DFT results

We ran rigid-ion Morse (force field) on orthorhombic barium zinc oxide [#63] (biaxial ε∥ = -1.5%, (001) plane) and found that its energy relative to the unstrained cell is 4.610 meV/atom and its mean in-plane stress, positive in tension is -3.260 GPa.
We ran mBEEF on monoclinic Ba2Nb2O7 [#12] (+3% uniaxial strain parallel to [010]) and found that its energy relative to the unstrained cell is 1.416 meV/atom and its uniaxial stress, positive in tension is 0.881 GPa.
We ran r2SCAN on rhombohedral In3Ga5P2As6 [#160] ((0001)-plane biaxial strain: +1.6%, cell clamped out of plane) and found that its energy relative to the unstrained cell is 6.083 meV/atom and its mean in-plane stress, positive in tension is 2.421 GPa.
We ran PBEsol on Cd2Hg3Te5 [R3m] (-3% biaxial strain in the (0001) plane) and found that its energy relative to the unstrained cell is 14.76 meV/atom and its mean in-plane stress, positive in tension is -2.316 GPa.
We ran r2SCAN+D3(BJ) on rhombohedral ordered In0.5Ga0.5S [#160] (+1% strain along the [0001] axis, no transverse cell relaxation) and found that its energy relative to the unstrained cell is 0.237 meV/atom and its uniaxial stress, positive in tension is 0.310 GPa.
When hexagonal SrHgSi [#194] (+1.6% uniaxial strain parallel to [0001]) is calculated with r2SCAN, the energy relative to the unstrained cell is 1.341 meV/atom.
When high-pressure clinoenstatite (magnesium metasilicate) (biaxial ε∥ = -2.25%, (001) plane) is calculated with MS1, the energy relative to the unstrained cell is 8.046 meV/atom and the mean in-plane stress, positive in tension is -5.633 GPa.
We ran PBEsol on InGa4AlSb6 [P3m1] (-3% uniaxial strain along [11-20]) and found that its energy relative to the unstrained cell is 6.097 meV/atom and its uniaxial stress, positive in tension is -2.314 GPa.
We ran PBEsol on orthorhombic caesium lead bromide [#62] (+1.6% uniaxial strain parallel to [010]) and found that its energy relative to the unstrained cell is 0.541 meV/atom and its uniaxial stress, positive in tension is 0.297 GPa.
We ran PBEsol on orthorhombic ordered AlAs0.6Sb0.4 [#44] (biaxial ε∥ = +1%, (001) plane) and found that its energy relative to the unstrained cell is 1.418 meV/atom and its mean in-plane stress, positive in tension is 0.912 GPa.
When rhombohedral ordered Si0.25Ge0.75 [#160] (biaxial ε∥ = +1.5%, (0001) plane) is calculated with PBEsol, the energy relative to the unstrained cell is 5.393 meV/atom and the mean in-plane stress, positive in tension is 2.542 GPa.
When cubic Cs2NaAlF6 (biaxial ε∥ = -1%, (001) plane) is calculated with LDA, the energy relative to the unstrained cell is 0.632 meV/atom and the mean in-plane stress, positive in tension is -0.694 GPa.
We ran r2SCAN+SOC on tetragonal MgZnGeS4 [#82] (+2.4% uniaxial strain parallel to [110]) and found that its energy relative to the unstrained cell is 2.517 meV/atom and its uniaxial stress, positive in tension is 1.521 GPa.
We ran mBEEF on rhombohedral RbLi2SbBr6 [#148] (biaxial ε∥ = -0.8%, (0001) plane) and found that its energy relative to the unstrained cell is 0.461 meV/atom and its mean in-plane stress, positive in tension is -0.193 GPa.
When A15 V3Ge [Pm-3n] (+2.4% uniaxial strain along [110]) is calculated with SevenNet-0 (machine-learned potential), the energy relative to the unstrained cell is 3.268 meV/atom and the uniaxial stress, positive in tension is 3.263 GPa.
When orthorhombic GeGa2O4 [#40] ((010)-plane biaxial strain: +2%, cell clamped out of plane) is calculated with GFN1-xTB (tight binding), the energy relative to the unstrained cell is 6.202 meV/atom and the mean in-plane stress, positive in tension is 3.062 GPa.